rhombohedral K2TlI in R-3m by hybrid DFT (HSE06) -> calculated bandgap energy 0.0 eV
cubic CsLiSn2 in Fd-3m by DFT (r2SCAN) -> calculated density 4.08 g cm⁻³, E_compound − E_competing phases 23 meV per atom, cohesion energy 2.56 eV per atom
tetragonal Ba2CuOsO6 in I4/mmm by DFT (r2SCAN) -> E_f -1.9 eV per atom
cubic KZnP in P213 by DFT (r2SCAN) -> calculated smallest direct band-gap energy Eg,dir 1.78 eV
tetragonal Cs2CuPdCl5 in P4/mmm by r2SCAN+rVV10 -> net spin moment 0.0 Bohr magnetons per atom
monoclinic CaLu2Ag2S5 in Cm by DFT (r2SCAN) -> bulk elastic modulus 67 GPa
cubic Cs2MgGeF6 in Fm-3m by r2SCAN+rVV10 -> volume per atom 16 Å3/atom
tetragonal NiMnTeO6 in P-421m by r2SCAN+U -> calculated density 6.00 g cm⁻³, E_compound − E_competing phases 45 meV per atom, Fermi-level density of states 0.18 per eV per atom
tetragonal SrMgFeH5 in I4/mmm by DFT (r2SCAN) -> calculated density 3.58 g cm⁻³, E_compound − E_competing phases 99 meV per atom, cohesion energy 2.84 eV per atom
rhombohedral Ba11Gd4O17 in R-3m by DFT (r2SCAN) -> calculated density 6.63 g cm⁻³, E_compound − E_competing phases 36 meV per atom, cohesion energy 5.75 eV per atom
monoclinic Zn2GaGe2As5 in C2 by DFT (r2SCAN) -> E_f -0.3 eV per atom
LaAuZn4Si2 in P4/mmm by DFT (r2SCAN) -> shear modulus G 44 GPa, E-modulus 114 GPa
tetragonal Mn2AuGe in P4/mmm by DFT (r2SCAN) -> calculated bandgap energy 0.0 eV
orthorhombic Na3TaSe4 in Pmn21 by r2SCAN+rVV10 -> net spin moment 0.0 Bohr magnetons per atom
trigonal Y2O2(CN2) in P-3m1 by DFT (r2SCAN) -> calculated density 4.26 g cm⁻³, E_compound − E_competing phases -66 meV per atom, cohesion energy 6.84 eV per atom
Y2MgSi2 in P4/mbm by DFT (r2SCAN) -> shear modulus G 64 GPa, E-modulus 153 GPa